transition-state theory on optB88-vdW//r2SCAN+rVV10 gives the reaction O-H* + Ru(tmm)(CO)3 → O-Ru(CO)3(tmm·H)* (Ru(tmm)(CO)3 = tricarbonyl(trimethylenemethane)ruthenium) at a full inhibitor layer of butylphosphonic acid (bound by BuPO3H2 + OH* → PC4H10O3* + H2O; 0.7 per nm²) on methylated amorphous SiO2 with 2.8 × 10¹⁴ Si-CH3/cm² and 1.4 × 10¹⁴ OH/cm² (SiOCH model) (surface cell area 1.45 nm², p = 10 Pa) (remark: not checked against measurements; one patch of a glass that a learned potential made; the slab may have a lower form; with estimated vibrations) an Arrhenius E_a of the reaction from the adsorbed state at 250 °C of 1.40 eV, a log10 of the rate constant from the adsorbed state in s⁻¹ at 250 °C of -0.4, a common logarithm of the rate coefficient for the reverse process (per second) at 250 °C of 3.8 and a log10(forward TOF / s⁻¹) at 250 °C, without the back reaction of -7.4.
transition-state theory on rev-vdW-DF2//r2SCAN+rVV10 gives the reaction O-H* + HfCl4 → O-HfCl3* + HCl at a full inhibitor layer of (dimethylamino)trimethylsilane (bound by SiMe3(NMe2) + H* → SiC3H9* + C2H7N; 2.7 per nm²), less one molecule per cell, on a-Al2O3 (7.2 OH/nm²) (surface cell area 1.11 nm², p = 10 Pa) (remark: not checked against measurements; one patch of a glass that a learned potential made; the slab has a lower form; with estimated vibrations) an Arrhenius E_a of the reaction from the adsorbed state at 250 °C of 0.90 eV, a log10 of the rate constant from the adsorbed state in s⁻¹ at 250 °C of 4.4, a common logarithm of the rate coefficient for the reverse process (per second) at 250 °C of 12.2 and a log10 of the probability of reaction per gas-surface collision at 250 °C of 0.0.
transition-state theory on HSE06-D3(BJ)//r2SCAN+rVV10 gives the reaction [C6H3N3]H* + RuO4 → [C6H3N3]ORuO2(OH)* at a full inhibitor layer of benzotriazole (bound by benzotriazole + NH2* → C6H4N3* + NH3; 3.4 per nm²) on NH2/NH-terminated amorphous Si3N4 (4.3 NH2/nm², 4.3 NH/nm²) (surface cell area 1.16 nm², p = 10 Pa) (remark: not checked against measurements; its edge-sharing tetrahedra may be unusually reactive; one patch of a glass that a learned potential made; the slab has a lower form; with estimated vibrations) an Arrhenius E_a of the reaction from the adsorbed state at 250 °C of 0.78 eV, a log10 of the rate constant from the adsorbed state in s⁻¹ at 250 °C of 4.2, a common logarithm of the rate coefficient for the reverse process (per second) at 250 °C of -10.9 and a log10 of the probability of reaction per gas-surface collision at 250 °C of -6.0.
transition-state theory on r2SCAN+rVV10 gives the reaction Hthd → C11H19O2* + H* (in which further bonds part too; Hthd = 2,2,6,6-tetramethyl-3,5-heptanedione (enol)) on bare W(110) surface (surface cell area 1.48 nm², p = 10 Pa) (remark: this method missed its lab check on sticking probabilities) an Arrhenius E_a of the reaction from the adsorbed state at 250 °C of 0.49 eV, a base-10 logarithm of the Arrhenius A factor for reaction from the adsorbed precursor state in s⁻¹ at 250 °C of 12.9, a log10 of the rate constant from the adsorbed state in s⁻¹ at 250 °C of 8.1 and a log10 of the probability of reaction per gas-surface collision at 250 °C of 0.0.
transition-state theory on optB88-vdW//r2SCAN+rVV10 predicts that the reaction Hf(NEtMe)4 → Hf(NEtMe)3* + NEtMe* (Hf(NEtMe)4 = tetrakis(ethylmethylamido)hafnium) at a full inhibitor layer of ethanol (bound by EtOH → C2H5O* + ½ H2; 4.7 per nm²), less one molecule per cell, on bare Cu(111) surface (surface cell area 1.48 nm², p = 10 Pa) (remark: not checked against measurements; from a constrained structure, not a true saddle; the inhibitors move aside, over an unknown barrier; with estimated vibrations) has an Arrhenius E_a of the reaction from the adsorbed state at 250 °C of 0.52 eV, a log10 of the rate constant from the adsorbed state in s⁻¹ at 250 °C of 5.9 and a log10(forward TOF / s⁻¹) at 250 °C, without the back reaction of 0.3.
transition-state theory on optB88-vdW//r2SCAN+rVV10 gives the reaction HfCp(NMe2)3 → C11H22HfN3* + H* (by C-H scission; HfCp(NMe2)3 = (cyclopentadienyl)tris(dimethylamido)hafnium) at a full inhibitor layer of iodoethane (bound by EtI → C2H4* + I* + ½ H2; 2.5 per nm²) on bare Ru(0001) surface (surface cell area 1.57 nm², p = 10 Pa) (remark: not checked against measurements; an unconfirmed saddle; with estimated vibrations) an Arrhenius E_a of the reaction from the adsorbed state at 250 °C of 0.63 eV, a log10 of the rate constant from the adsorbed state in s⁻¹ at 250 °C of 2.3 and a log10 of the probability of reaction per gas-surface collision at 250 °C of -8.3.